Relaxed structures from a DFT study of Hf on In's site near the interface of amorphous HfO2 on amorphous In2O3

They can include metastable forms and reference structures, such as a clean host or a free molecule. Learned potentials proposed many of the starting structures, and made any amorphous part.

A periodic cell (Hf81In103O316, charge +3), relaxed in HSE06:
500
Lattice="11 11 0 -11 11 0 0 0 26.2338" pbc="T T T"
O -0.129 9.495 0.029
O -0.133 20.487 0.034
O -1.463 7.143 0.287
Hf -3.272 8.093 0.253
Hf 7.716 8.098 0.266
O -5.215 9.406 0.322
O -1.469 18.155 0.294
O 0.008 4.518 0.407
Hf -5.347 5.439 0.369
O 5.778 9.411 0.364
Hf -5.319 16.426 0.362
In 1.831 5.621 0.511
O 3.95 6.345 0.486
O -0.002 15.539 0.454
In 1.834 16.641 0.528
O 3.939 17.381 0.51
In -1.172 11.23 0.635
In 9.817 11.217 0.65
O -9.962 11.837 0.581
O 1.056 11.854 0.578
O -3.254 11.855 0.739
O 7.726 11.85 0.773
O 2.729 3.633 0.994
O 2.728 14.648 0.997
O -8.286 9.693 1.098
O 2.708 9.732 1.097
In 4.09 8.243 1.238
In -6.836 8.26 1.316
In 0.768 2.877 1.419
In -5.246 11.295 1.421
In 0.786 13.884 1.437
In 5.734 11.293 1.465
O -4.372 7.013 1.632
O 6.666 6.972 1.616
O -7.189 12.249 1.616
O -2.338 9.313 1.698
O 8.645 9.326 1.727
O 3.811 12.272 1.661
O -1.093 1.94 1.938
In -0.22 8.29 1.88
O -1.066 12.94 1.938
In -0.224 19.292 1.898
O 1.585 7.202 2.003
O 1.562 18.185 2.035
In -3.034 13.808 2.054
In 7.941 13.8 2.075
O -5.362 15.539 2.146
O 5.628 15.531 2.14
In -8.875 11.151 2.456
In 2.133 11.159 2.478
O 6.145 12.946 2.723
O -4.845 12.962 2.656
In -6.759 14.033 2.705
In 4.259 14.031 2.779
O 1.033 4.733 2.904
O -2.671 4.629 3.05
O 1.069 15.722 2.955
O 0.297 10.11 3.086
O -2.673 15.614 3.142
O 0.251 21.122 3.086
O 4.237 7.526 3.233
O 1.377 1.941 3.296
O -6.769 7.561 3.308
O -5.3 10.174 3.29
O 1.389 12.936 3.32
In -4.367 5.853 3.436
In -3.471 9.161 3.382
In 7.523 9.232 3.418
O 5.666 10.203 3.411
In -4.385 16.89 3.438
In -0.809 5.297 3.635
In -0.778 16.306 3.634
In 2.399 6.396 3.724
O -0.898 7.405 3.719
In 2.41 17.416 3.765
O -0.862 18.406 3.751
In -0.674 1.446 3.953
In -0.664 12.438 3.974
O -2.69 12.959 4.119
O 3.524 4.496 4.158
O 8.286 12.948 4.19
O 3.561 15.472 4.225
O -3.761 7.51 4.497
O 7.276 7.543 4.467
O -8.276 10.556 4.498
O 2.769 10.551 4.598
In -4.591 11.926 4.582
O -6.601 13.004 4.648
In 1.613 3.6 4.653
In 4.241 8.98 4.726
In 6.386 11.964 4.705
In 1.651 14.575 4.697
O -0.525 3.409 4.81
In -6.729 9.056 4.789
O 4.419 12.983 4.777
O -0.505 14.415 4.847
In 0.866 9.559 5.031
O -3.015 10.403 4.961
In 0.861 20.567 5.035
O 7.859 10.37 5.12
O 2.297 7.985 5.233
O 2.292 19.014 5.267
O -4.555 4.972 5.398
In -2.677 14.604 5.444
O -4.561 16.01 5.404
In -2.652 3.551 5.574
O 1.295 5.569 5.56
In -1.941 7.52 5.625
O 1.371 16.557 5.611
In -1.958 18.514 5.632
O -0.237 0.458 5.699
O -1.75 5.482 5.679
O -0.191 11.451 5.72
O -1.725 16.489 5.692
In -6.176 14.713 5.793
In 4.86 14.684 5.931
O -5.827 10.708 6.146
In -7.72 11.866 6.112
O -4.256 13.415 6.197
In 3.286 11.842 6.265
O 1.914 2.559 6.421
O 6.746 13.404 6.357
O 4.776 7.936 6.474
O -0.544 8.881 6.454
O 5.232 10.845 6.511
O 1.917 13.523 6.468
O -0.578 19.89 6.474
O -6.299 7.93 6.563
In -1.917 10.524 6.675
In 9.085 10.566 6.716
In -0.208 4.944 7.011
In -4.865 6.407 6.976
In 2.609 6.695 6.954
In -0.169 15.909 6.981
In 2.706 17.705 6.973
In 6.054 6.293 7.098
O -3.336 7.976 7.147
O 4.194 5.22 7.195
O 7.66 7.876 7.198
O 4.291 16.214 7.313
In 0.417 1.612 7.5
O -1.297 3.109 7.457
O -6.721 13.359 7.456
O -1.241 14.118 7.517
O -9.032 10.898 7.555
In 0.397 12.598 7.563
O 4.256 13.297 7.647
In 5.966 9.226 7.691
In -5.199 9.333 7.832
O 2.01 10.937 7.79
In -4.931 12.362 7.827
O 1.592 5.018 8.144
O -3.513 10.785 8.066
In 6.085 12.346 8.05
O 1.619 15.976 8.185
O -0.84 6.496 8.266
O 7.556 10.789 8.274
O -0.88 17.411 8.295
O -3.556 5.289 8.445
O -0.793 11.101 8.404
O 10.285 11.101 8.383
In 2.992 3.603 8.499
O 1.733 18.647 8.528
In 0.459 20.241 8.54
O 1.759 7.7 8.551
In 0.508 9.326 8.61
In 3.015 14.605 8.627
O -3.657 16.107 8.598
O -6.225 10.927 8.933
In -2.622 7.264 9.019
O 5.928 7.458 9.02
O -5.037 7.611 9.067
In -2.669 18.107 9.066
O 1.568 2.16 9.342
In -2.285 3.56 9.334
O 1.49 13.222 9.418
In -2.237 14.527 9.359
In -8.271 11.324 9.523
O 6.664 13.693 9.54
O 5.199 9.787 9.633
O 4.831 11.184 9.603
O -4.346 13.369 9.574
In 0.722 6.094 9.703
O -1.337 8.895 9.693
In 0.721 17.061 9.689
O -1.386 19.875 9.686
In 2.665 11.451 9.815
O -0.546 4.405 9.995
In -4.871 4.932 9.954
In -2.306 10.816 9.981
In 8.906 10.941 9.982
In -4.976 15.421 10.102
O 4.04 4.174 10.166
O -0.583 15.456 10.188
O -9.579 9.959 10.345
O 4.28 15.051 10.25
O 1.408 9.997 10.5
O -1.58 1.879 10.615
O -1.678 12.84 10.647
O -4.266 9.971 10.76
In -5.322 11.764 10.773
Hf 5.445 7.911 10.947
In 0.433 2.943 11.07
O -3.043 7.309 11.102
In -5.332 8.088 11.107
In 0.337 13.873 11.137
O -3.256 18.448 11.095
O -7.438 7.439 11.215
O 3.526 7.428 11.234
O -7.29 12.004 11.248
In 5.264 13.248 11.231
O -3.24 4.32 11.299
O -3.257 15.283 11.332
O 0.456 7.183 11.442
O 0.428 18.146 11.408
O 1.636 4.81 11.504
O 3.392 12.489 11.486
O 5.644 5.974 11.575
O 1.748 15.724 11.583
O -5.27 6.005 11.685
In -1.316 8.287 11.803
In -1.372 19.287 11.767
In 1.961 19.598 11.797
In 1.935 8.607 11.918
In 3.598 5.35 11.959
O 8.762 10.256 12.003
In 3.699 16.448 11.961
O -1.984 10.29 12.061
O 6.776 12.195 12.092
In 8.338 13.64 12.385
O -4.27 12.164 12.467
In -2.758 13.605 12.451
O 1.142 1.793 12.727
In -3.323 5.923 12.694
O 5.709 8.868 12.724
In -3.414 16.932 12.65
O -0.784 3.704 12.841
O 0.829 12.59 12.788
In -7.8 13.079 12.913
O -0.81 14.703 12.927
In 0.169 16.518 12.858
In 0.201 5.546 12.969
O 4.583 14.586 13.004
O -5.206 8.718 13.146
O -6.586 14.691 13.081
In -3.813 10.265 13.245
In 6.951 10.419 13.174
O 0.125 20.053 13.194
O 0.177 9.076 13.311
In 2.85 13.41 13.285
O -1.581 17.796 13.3
O -1.516 6.823 13.381
In -0.56 11.003 13.356
O -7.951 9.052 13.499
O 3.088 9.162 13.523
In 10.105 10.762 13.667
O -1.792 12.572 14.04
O 9.256 12.583 13.965
O 3.86 6.141 14.056
O 7.178 14.353 14.137
O 3.984 17.021 14.108
O -3.864 14.418 14.189
O 1.578 14.866 14.235
O 1.456 4.142 14.273
O -4.418 16.967 14.436
Hf 0.172 2.665 14.499
O -4.236 5.933 14.544
O 8.809 9.347 14.629
O -7.329 11.956 14.566
O 3.623 12.05 14.632
Hf 0.011 13.652 14.648
O 0.772 6.567 14.727
Hf -6.531 8.079 14.655
Hf 4.421 8.123 14.659
O -2.286 9.318 14.691
In -8.818 10.434 14.721
O 0.726 17.362 14.704
Hf -5.639 15.27 14.789
Hf 5.447 15.285 14.799
In 2.23 10.486 14.864
O 0.487 0.561 15.075
Hf -0.56 8.08 15.144
O 6.879 11.35 15.057
Hf -0.609 18.926 15.14
O -4.136 11.345 15.162
O 0.459 11.559 15.162
O 6.235 8.438 15.401
Hf 2.387 5.555 15.496
Hf 2.419 16.476 15.497
O -1.327 3.574 15.641
Hf -3.123 13.197 15.649
Hf 7.973 13.197 15.628
O 1.211 8.894 15.743
O -1.407 14.625 15.697
O 1.089 19.875 15.675
O -4.92 8.35 15.794
O 3.549 3.892 15.895
O 3.602 14.832 15.852
O -7.237 9.743 16.043
O 3.901 9.779 16.046
O -1.775 6.532 16.245
Hf -6.113 11.6 16.201
Hf 4.916 11.652 16.216
O -1.916 17.452 16.158
O 3.265 18.192 16.227
O 3.375 7.258 16.267
O -5.162 13.588 16.271
O 5.922 13.605 16.254
Hf -3.937 17.838 16.328
Hf -3.858 6.833 16.424
O 0.938 2.475 16.531
Hf 8.042 9.993 16.473
Hf -2.919 10.094 16.503
O 9.166 11.728 16.547
O -1.883 11.85 16.612
O 0.862 13.46 16.612
O -5.326 16.351 16.637
O -5.289 5.333 16.665
O -0.955 9.399 16.919
O -1.158 19.985 16.918
Hf -1.607 4.736 17.253
Hf -1.704 15.742 17.32
O 1.79 16.042 17.349
Hf 2.27 19.59 17.295
Hf 0.095 0.876 17.403
O 1.739 5.107 17.361
Hf 2.267 8.543 17.406
Hf 0.075 11.765 17.419
O -2.957 3.224 17.47
O -4.788 10.691 17.471
O 6.306 10.817 17.453
O -3.034 14.223 17.519
Hf 2.551 3.176 17.63
O 7.381 8.382 17.605
O -7.402 12.131 17.614
O 3.644 12.181 17.624
Hf 2.562 14.104 17.647
O -3.194 8.38 17.71
O -9.685 10.375 17.946
O 1.532 10.428 17.885
Hf -4.812 15.012 17.999
Hf 6.247 14.989 18
O 0.656 7.512 18.118
O 0.741 18.452 18.073
O -3.36 5.617 18.22
O -3.424 16.648 18.22
O 4.395 14.459 18.537
O -6.629 14.421 18.551
O -0.399 15.479 18.748
O -0.396 4.457 18.754
Hf -1.084 8.624 18.832
O 8.536 10.235 18.812
O -2.535 10.369 18.828
O 1.478 1.711 18.924
O 1.487 12.684 18.945
Hf -0.873 19.619 18.938
O -0.952 1.573 19.024
O -7.837 9.072 19.111
Hf -4.442 9.668 19.125
Hf 6.562 9.69 19.101
O -0.928 12.561 19.05
O 3.183 9.07 19.202
O -5.17 7.836 19.343
Hf 1.231 16.824 19.321
Hf 1.187 5.841 19.36
Hf -8.103 11.164 19.385
Hf 2.914 11.164 19.4
O 3.11 6.325 19.536
O 5.8 7.904 19.491
O 2.117 3.919 19.625
O 2.124 14.894 19.613
O 3.148 17.285 19.59
O -2.011 18.291 19.844
O -1.994 7.222 19.905
O -6.056 10.686 19.942
O 4.973 10.773 19.882
Hf 0.218 2.944 20.138
Hf 0.222 13.946 20.123
O -4.895 15.468 20.066
O 6.126 15.467 20.072
Hf -3.874 6.396 20.223
O -0.504 9.911 20.248
Hf -3.888 17.424 20.212
O -0.469 20.984 20.349
Hf -2.065 11.594 20.443
Hf 8.947 11.554 20.436
Hf -6.985 7.719 20.477
Hf 3.997 7.679 20.533
Hf -6.918 14.653 20.529
Hf 4.094 14.671 20.515
O 0.419 18.505 20.544
O 0.454 7.433 20.624
O -3.796 12.794 20.628
O 7.216 12.79 20.611
O -7.337 12.687 20.777
O 3.652 12.708 20.796
O 7.193 10.242 21.049
O -3.814 10.233 21.068
O 0.279 15.936 21.142
O 0.262 4.903 21.167
O -9.051 10.743 21.225
O 1.919 10.751 21.221
O -2.575 5.12 21.274
O -1.412 13.478 21.348
O -2.58 16.148 21.253
O -1.401 2.439 21.351
O 5.444 6.611 21.497
O -5.544 6.696 21.477
Hf -5.367 11.76 21.549
Hf 5.631 11.775 21.531
Hf 0.827 9.096 21.74
Hf -1.118 6.525 21.846
Hf -3.567 14.505 21.843
Hf 7.437 14.484 21.845
Hf -1.118 17.546 21.835
Hf 0.855 20.109 21.777
O 1.101 2.47 21.982
O 3.184 4.701 21.973
O -3.207 7.558 22.032
O 2.747 8.093 22.049
O 1.088 13.48 21.982
O 3.192 15.695 21.97
O -3.212 18.562 22.022
O 2.759 19.096 22.012
O 5.374 13.846 22.132
O -5.636 13.852 22.139
O -1.669 11.11 22.386
O 9.283 11.116 22.404
O -1.001 8.507 22.646
O 4.263 10.932 22.742
O -1.003 19.511 22.651
O -6.737 10.944 22.759
Hf -8.515 12.081 22.822
Hf 2.489 12.087 22.813
Hf -2.955 9.545 22.904
Hf 8.025 9.548 22.909
Hf 1.313 4.439 23
Hf 1.316 15.454 22.98
O 0.709 17.495 23.094
O -4.572 4.804 23.161
O 0.688 6.463 23.15
O -4.555 15.793 23.193
Hf -0.778 1.765 23.296
Hf -0.766 12.785 23.287
Hf -4.589 6.824 23.374
Hf 6.405 6.821 23.369
O -4.21 11.32 23.536
O -2.792 13.775 23.518
O 8.196 13.764 23.529
O 6.124 8.849 23.627
O -4.858 8.853 23.63
O 6.771 11.312 23.553
Hf -6.577 15.397 23.625
Hf 4.421 15.394 23.623
O 1.128 9.035 23.841
O -10.178 11.583 23.814
O 0.835 11.606 23.834
O -7.99 13.815 23.821
O 3.016 13.815 23.822
O 1.133 20.032 23.849
O -1.709 6.232 23.925
O 4.497 6.447 23.914
O -1.679 17.234 23.916
O 4.499 17.447 23.909
O -0.24 3.63 23.992
Hf 2.581 7.309 24.003
O -0.226 14.65 23.997
Hf 2.587 18.308 23.988
O 2.485 5.207 24.5
O 2.479 16.215 24.487
Hf -5.985 10.294 24.556
Hf 5.012 10.312 24.553
Hf -0.539 7.849 24.699
Hf -0.548 18.864 24.704
O -2.431 8.973 24.81
O 8.559 8.976 24.813
O -7.512 8.916 24.933
O -7.856 11.449 24.881
O 3.161 11.455 24.873
O 3.488 8.913 24.966
O -1.628 12.13 25.03
O 9.36 12.115 25.047
Hf -3.56 12.756 25.106
Hf 7.434 12.752 25.128
In -1.571 4.691 25.333
In -1.552 15.703 25.341
O -4.137 6.561 25.385
O -4.134 17.577 25.375
Hf -9.251 10.145 25.544
Hf 1.736 10.17 25.525
O -5.974 14.851 25.494
O 5.018 14.865 25.497
O 1.247 7.297 25.595
O -5.493 12.082 25.621
O 1.242 18.289 25.581
O 5.5 12.084 25.651
In -7.404 13.235 25.89
In 3.591 13.242 25.906
O -3.146 3.58 26.218
O -3.141 14.604 26.22

A periodic cell (Hf81In103O316, charge +2, net moment 1 μB), relaxed in HSE06:
500
Lattice="11 11 0 -11 11 0 0 0 26.2338" pbc="T T T"
O -0.134 9.503 0.025
O -0.126 20.497 0.037
Hf -3.282 8.12 0.243
O -1.481 7.164 0.3
Hf 7.711 8.118 0.252
O 5.775 9.443 0.321
O -5.204 9.459 0.294
O -1.483 18.17 0.297
O -0.007 4.538 0.41
Hf -5.439 5.51 0.35
O -0.01 15.545 0.407
Hf -5.404 16.494 0.356
O 3.887 6.431 0.52
O 3.862 17.457 0.53
In 1.796 5.663 0.567
In -1.174 11.239 0.637
In 9.828 11.233 0.636
O -9.949 11.845 0.579
O 1.042 11.864 0.571
In 1.784 16.68 0.579
O 7.734 11.845 0.749
O -3.263 11.862 0.741
O 2.717 3.665 0.998
O 2.714 14.674 0.999
O -8.255 9.696 1.115
O 2.709 9.725 1.099
In 4.161 8.302 1.333
In 0.765 2.894 1.421
In -6.751 8.308 1.379
In -5.266 11.344 1.402
In 5.729 11.338 1.416
In 0.76 13.904 1.422
O -4.49 7.127 1.632
O 6.574 7.077 1.635
O -7.21 12.28 1.609
O 3.787 12.286 1.618
O -2.353 9.331 1.694
O 8.639 9.329 1.715
O -1.091 1.957 1.916
In -0.26 8.317 1.895
O -1.09 12.963 1.92
In -0.288 19.326 1.918
In -3.052 13.839 2.042
In 7.949 13.84 2.042
O 1.528 7.225 2.055
O -5.41 15.598 2.129
O 5.578 15.613 2.122
O 1.474 18.214 2.08
In -8.883 11.159 2.458
In 2.107 11.172 2.457
O -4.877 13.014 2.642
O 6.123 13.021 2.642
In -6.792 14.073 2.7
In 4.211 14.076 2.706
O 1.014 4.746 2.904
O 1 15.735 2.908
O -2.704 4.687 3.025
O 0.229 10.15 3.071
O -2.711 15.66 3.1
O 0.218 21.16 3.09
O 1.365 1.952 3.297
O 4.207 7.592 3.322
O -5.348 10.204 3.253
O 5.656 10.229 3.296
O 1.357 12.955 3.303
In -4.416 5.901 3.435
O -6.806 7.584 3.358
In -3.513 9.207 3.361
In 7.482 9.21 3.383
In -4.423 16.913 3.438
In -0.829 5.322 3.622
In -0.824 16.342 3.642
O -0.917 7.428 3.743
In 2.37 6.445 3.771
In 2.364 17.455 3.779
O -0.966 18.439 3.762
In -0.697 1.446 3.938
In -0.699 12.453 3.95
O -2.731 12.98 4.103
O 8.265 12.993 4.119
O 3.497 4.523 4.168
O 3.496 15.517 4.172
O -3.784 7.553 4.46
O 7.183 7.568 4.5
O -8.32 10.567 4.508
O 2.683 10.571 4.521
In -4.647 11.955 4.565
In 6.355 11.977 4.581
O -6.644 13.025 4.646
In 1.588 3.611 4.656
O 4.372 13.022 4.665
In 1.591 14.61 4.66
O -0.552 3.419 4.794
In -6.777 9.068 4.842
In 4.219 9.065 4.815
O -0.556 14.434 4.823
In 0.801 9.567 5.019
O -3.097 10.429 4.965
O 7.871 10.424 5.01
In 0.802 20.588 5.046
O 2.25 8.034 5.275
O 2.235 19.044 5.293
O -4.577 5.007 5.41
O -4.597 16.016 5.397
In -2.685 3.574 5.528
In -2.714 14.598 5.457
O 1.287 5.583 5.57
In -2.014 7.507 5.628
O 1.282 16.588 5.562
O -0.28 0.467 5.701
O -1.76 5.478 5.674
O -0.264 11.456 5.697
O -1.785 16.494 5.693
In -2.042 18.52 5.662
In -6.209 14.729 5.807
In 4.802 14.733 5.817
O -5.886 10.72 6.148
In -7.779 11.885 6.115
In 3.209 11.887 6.137
O 5.095 10.724 6.208
O -4.306 13.415 6.198
O 6.71 13.392 6.241
O 1.848 2.554 6.429
O 1.838 13.54 6.424
O -0.614 8.879 6.455
O -0.647 19.894 6.474
O -6.346 7.935 6.604
O 4.659 7.935 6.585
In -1.971 10.534 6.659
In 9.018 10.572 6.677
In -0.224 4.928 7.002
In 2.608 6.719 6.976
In -0.235 15.91 6.983
In 2.621 17.718 6.974
In -4.969 6.346 7.125
In 6.016 6.341 7.083
O 4.184 5.226 7.22
O -3.387 7.859 7.166
O 7.562 7.853 7.228
O 4.181 16.221 7.217
In 0.362 1.584 7.531
O -1.332 3.096 7.455
In 0.349 12.579 7.534
O -6.769 13.359 7.463
O 4.223 13.353 7.476
O -1.336 14.099 7.468
O -9.089 10.898 7.575
O 1.927 10.916 7.646
In -5.233 9.319 7.845
In 5.743 9.364 7.787
In -4.983 12.342 7.815
In 6.017 12.377 7.886
O 1.571 5.008 8.143
O -3.562 10.759 8.052
O 7.445 10.778 8.122
O 1.552 15.981 8.131
O -0.914 6.407 8.318
O -0.91 17.421 8.296
O -0.84 11.083 8.393
O 10.181 11.077 8.395
In 2.96 3.595 8.531
In 2.977 14.611 8.548
O 1.681 18.656 8.549
O -3.693 5.134 8.588
O 1.699 7.676 8.563
In 0.426 9.282 8.584
O -3.773 16.208 8.62
In 0.394 20.245 8.566
O -6.256 10.922 8.947
In -2.706 7.165 9.061
O -5.043 7.63 9.077
O 4.757 10.976 9.086
In -2.691 18.124 9.069
O 5.816 7.801 9.151
In -2.284 14.456 9.345
O 1.539 2.139 9.364
In -2.265 3.518 9.356
O 1.504 13.176 9.371
In -8.301 11.309 9.543
O -4.349 13.357 9.547
In 2.674 11.372 9.626
O 6.604 13.392 9.619
In 0.692 6.055 9.714
O -1.384 8.841 9.683
In 0.7 17.034 9.696
O -1.441 19.839 9.702
O -0.52 4.337 10.02
In -2.337 10.762 9.979
In 8.736 10.838 9.988
In -4.988 15.39 10.133
O -0.599 15.385 10.065
In 6.053 15.51 10.147
O 4.025 4.189 10.18
O 4.069 15.203 10.161
O -9.602 9.943 10.374
O 1.415 9.963 10.435
O -1.67 1.797 10.622
O -1.673 12.782 10.631
O 6.568 9.947 10.661
O -4.266 9.942 10.767
In -5.337 11.722 10.783
In 5.527 11.967 10.877
In 0.415 2.886 11.115
O -3.047 7.284 11.145
Hf 5.641 7.865 11.137
In -5.314 7.987 11.13
In 0.356 13.886 11.094
O -7.3 12.029 11.248
O -3.2 18.299 11.158
O -3.179 4.225 11.307
O 3.65 7.461 11.308
O -3.229 15.208 11.298
O 3.575 18.416 11.255
O 0.495 7.17 11.443
O 3.57 12.191 11.37
O 0.436 18.137 11.418
O 1.656 4.784 11.533
O 1.679 15.731 11.532
O -5.247 5.903 11.703
O 5.709 5.898 11.653
In -1.295 8.256 11.801
In -1.35 19.233 11.796
In 1.979 19.579 11.814
In 1.989 8.604 11.88
In 3.678 16.406 11.942
In 3.615 5.367 11.98
O 8.87 10.196 12.062
O -1.961 10.265 12.062
O 6.802 12.044 12.417
In -2.728 13.535 12.421
In 8.296 13.555 12.427
O -4.267 12.132 12.464
In -3.311 5.862 12.697
O 0.942 12.598 12.723
In -3.32 16.765 12.734
O 1.134 1.733 12.758
O -0.775 3.665 12.859
In -7.805 13.092 12.929
O -0.786 14.684 12.885
In 0.223 16.496 12.914
In 0.22 5.514 12.981
O 5.755 8.762 12.976
O -5.195 8.69 13.145
In 3.005 13.282 13.102
O -6.574 14.689 13.099
O 4.471 14.695 13.096
In -3.793 10.225 13.239
O 0.195 9.066 13.293
In -0.491 11.01 13.292
O -1.542 17.75 13.345
O 0.143 19.992 13.271
O -1.493 6.783 13.373
In 7.131 10.226 13.4
O -7.935 9.075 13.508
O 3.1 9.13 13.537
In 10.191 10.766 13.653
O -1.735 12.556 14.007
O 9.28 12.559 14.012
O 3.915 6.116 14.104
O -3.812 14.464 14.145
O 3.982 17.078 14.136
O 7.19 14.356 14.159
O 1.621 14.887 14.207
O 1.48 4.114 14.287
Hf 0.174 2.657 14.534
O -4.365 16.986 14.492
O -4.215 5.927 14.551
O -7.308 11.966 14.571
O 3.668 12.035 14.62
Hf 0.1 13.655 14.612
O 0.792 6.553 14.729
Hf -6.523 8.082 14.664
Hf 4.46 8.12 14.697
O -2.29 9.274 14.694
O 8.802 9.377 14.675
O 0.751 17.373 14.747
In -8.782 10.44 14.761
Hf -5.623 15.296 14.8
Hf 5.435 15.283 14.794
In 2.26 10.475 14.86
O 0.512 0.551 15.115
Hf -0.545 8.073 15.133
O -4.103 11.353 15.145
O 0.502 11.564 15.113
O 6.918 11.346 15.187
Hf -0.557 18.939 15.164
Hf 2.403 5.551 15.513
Hf 2.451 16.473 15.508
O 6.241 8.447 15.552
Hf -3.076 13.205 15.604
O -1.309 3.587 15.66
O 1.215 8.892 15.741
Hf 7.982 13.201 15.655
O -1.342 14.621 15.664
O 1.141 19.869 15.707
O -4.902 8.355 15.799
O 3.575 3.895 15.912
O 3.617 14.844 15.912
O -7.205 9.755 16.066
O 3.907 9.774 16.063
Hf -6.086 11.615 16.197
Hf 4.941 11.645 16.231
O -5.123 13.604 16.235
O -1.869 17.469 16.197
O -1.752 6.538 16.254
O 3.368 7.247 16.297
O 5.93 13.604 16.278
O 3.296 18.19 16.273
Hf -3.844 6.833 16.411
Hf -3.898 17.841 16.391
Hf -2.905 10.095 16.489
O 0.955 2.475 16.554
Hf 8.079 10.028 16.569
O 9.195 11.76 16.601
O -1.86 11.852 16.588
O 0.896 13.448 16.599
O -5.282 5.349 16.673
O -5.306 16.356 16.671
O -0.943 9.407 16.912
O -1.089 20.05 16.935
Hf -1.595 4.747 17.269
Hf -1.652 15.728 17.296
Hf 2.306 19.578 17.332
Hf 0.131 0.865 17.423
O 1.751 5.103 17.374
Hf 2.265 8.544 17.408
Hf 0.09 11.771 17.407
O 1.784 16.043 17.362
O -2.947 3.237 17.488
O -4.764 10.699 17.459
O 6.284 10.776 17.516
O -2.999 14.224 17.472
Hf 2.578 3.175 17.64
O -7.37 12.151 17.612
O 3.666 12.174 17.642
O -3.18 8.385 17.717
O 7.507 8.361 17.694
Hf 2.583 14.111 17.651
O 1.542 10.435 17.88
O -9.612 10.389 17.955
Hf -4.774 15.003 18.001
Hf 6.25 15.001 17.997
O 0.658 7.513 18.133
O 0.75 18.46 18.096
O -3.349 5.628 18.225
O -3.38 16.623 18.238
O -6.598 14.426 18.558
O 4.41 14.453 18.554
O -0.382 4.461 18.769
Hf -1.09 8.628 18.818
O 8.539 10.264 18.827
O -2.526 10.379 18.82
O -0.386 15.467 18.756
O 1.505 1.713 18.937
O 1.498 12.683 18.949
Hf -0.881 19.605 18.945
O -0.919 1.57 19.044
O -0.914 12.558 19.041
O -7.803 9.069 19.149
Hf -4.432 9.677 19.118
Hf 6.569 9.664 19.145
O 3.169 9.058 19.215
Hf 1.243 16.82 19.329
Hf 1.198 5.843 19.372
O -5.155 7.846 19.375
Hf -8.079 11.168 19.388
Hf 2.924 11.159 19.401
O 5.796 7.869 19.475
O 2.135 3.919 19.634
O 3.126 6.309 19.564
O 2.14 14.893 19.625
O 3.16 17.285 19.592
O -1.97 7.213 19.906
O -6.031 10.724 19.921
O 4.968 10.729 19.927
O -1.986 18.265 19.879
Hf 0.238 2.947 20.144
Hf 0.239 13.94 20.123
O -4.873 15.47 20.074
O 6.142 15.469 20.079
Hf -3.859 6.399 20.223
O -0.503 9.902 20.247
Hf -3.874 17.414 20.221
O -0.458 20.971 20.342
Hf -2.052 11.594 20.437
Hf 8.958 11.568 20.439
Hf -6.971 7.702 20.504
Hf 4.001 7.677 20.546
Hf -6.905 14.665 20.532
Hf 4.107 14.665 20.525
O 0.479 7.425 20.648
O -3.783 12.8 20.621
O 7.222 12.786 20.614
O 0.438 18.502 20.563
O -7.329 12.699 20.786
O 3.667 12.703 20.799
O -3.805 10.237 21.06
O 7.207 10.239 21.062
O 0.293 15.937 21.148
O 0.278 4.905 21.177
O -9.036 10.742 21.227
O 1.922 10.749 21.225
O -2.567 5.126 21.286
O -1.397 13.472 21.342
O -2.571 16.146 21.276
O -1.394 2.452 21.35
O 5.456 6.616 21.519
O -5.53 6.676 21.501
Hf -5.357 11.77 21.545
Hf 5.641 11.77 21.546
Hf 0.833 9.096 21.745
Hf -1.107 6.529 21.85
Hf -3.558 14.503 21.846
Hf 7.447 14.486 21.841
Hf -1.105 17.546 21.84
Hf 0.868 20.109 21.783
O 1.11 2.472 21.99
O 3.196 4.707 21.983
O -3.199 7.568 22.023
O 1.102 13.479 21.983
O 3.207 15.705 21.974
O -3.207 18.571 22.022
O 2.769 19.08 22.034
O 2.755 8.082 22.069
O 5.384 13.847 22.14
O -5.623 13.856 22.143
O -1.664 11.109 22.38
O 9.302 11.117 22.399
O -0.997 8.51 22.651
O -6.728 10.945 22.749
O 4.263 10.934 22.745
O -0.994 19.515 22.657
Hf -8.505 12.08 22.823
Hf 2.494 12.083 22.813
Hf -2.955 9.549 22.895
Hf 8.037 9.55 22.908
Hf 1.322 4.445 23.012
Hf 1.326 15.457 22.985
O 0.698 17.489 23.121
O -4.554 4.794 23.182
O 0.67 6.456 23.18
O -4.544 15.788 23.208
Hf -0.762 1.767 23.289
Hf -0.757 12.778 23.282
Hf -4.551 6.814 23.384
Hf 6.432 6.816 23.38
O -4.205 11.317 23.526
O 6.778 11.31 23.534
O -2.778 13.771 23.514
O 8.212 13.763 23.519
O -4.853 8.846 23.63
O 6.138 8.844 23.637
Hf -6.569 15.403 23.632
Hf 4.432 15.4 23.625
O 1.125 9.027 23.846
O -10.167 11.579 23.807
O 0.838 11.598 23.826
O -7.985 13.821 23.827
O 3.018 13.82 23.82
O -1.739 6.245 23.928
O -1.706 17.249 23.918
O 1.142 20.028 23.858
O -0.23 3.631 23.998
O 4.525 6.446 23.963
Hf 2.589 7.309 24.026
O -0.227 14.649 23.98
O 4.536 17.442 23.962
Hf 2.601 18.306 24.014
O 2.494 5.216 24.503
O 2.491 16.221 24.481
Hf -5.977 10.301 24.55
Hf 5.013 10.308 24.554
Hf -0.542 7.856 24.705
Hf -0.544 18.868 24.71
O -2.437 8.982 24.808
O 8.566 8.991 24.816
O -7.501 8.927 24.925
O 3.485 8.929 24.944
O -7.851 11.45 24.881
O 3.154 11.458 24.876
O -1.624 12.116 25.023
O 9.375 12.107 25.029
Hf 7.449 12.747 25.112
Hf -3.55 12.755 25.103
In -1.574 4.69 25.317
In -1.57 15.694 25.309
O -4.131 6.562 25.411
O -4.128 17.571 25.401
Hf 1.742 10.159 25.528
O -6.002 14.891 25.519
O 4.991 14.896 25.518
O 1.241 7.31 25.61
Hf -9.231 10.133 25.558
O -5.497 12.117 25.599
O 5.5 12.112 25.612
O 1.243 18.304 25.594
In -7.422 13.252 25.889
In 3.571 13.256 25.891
O -3.119 3.556 26.194
O -3.124 14.577 26.198
